Compound & Theory & Decadic logarithm of the forward rate coefficient in s⁻¹ at 200 °C & Decadic logarithm of the forward rate coefficient in s⁻¹ at 300 °C & Decadic logarithm of the forward rate coefficient in s⁻¹ at 400 °C & log10 of the reverse rate constant in s⁻¹ at 300 °C, per site at unit coverages & log10 of the reactive sticking probability at 300 °C \\
\hline
reaction AlH(N(CH3)2)2* → Al(N(CH3)2)2* + H* on Al-terminated γ-TiAl(110) & harmonic transition-state theory on RPBE//rev-vdW-DF2 & 11.4 & 11.9 & 12.2 & 8.5 & 0.0 \\